First-principles data

crystal; symmetry; system; functional; remark; Fermi velocity averaged over the Fermi surface [10⁵ m/s]
Ag3In; P-3m1, trigonal; (0001) in-plane biaxial strain of -1.2%; WC; doubtful; 11.98